Compound, Space group, Case, Method, Density of states N(E) averaged over approximately EF ± 0.2 eV [states/eV per atom], Degree of spin polarisation around EF [%], Largest local magnetic moment (spin contribution) [μB]
VSSe, No. 187, on the lattice of NbSSe, PBE+D3(BJ), 0.495, -55.32, 0.920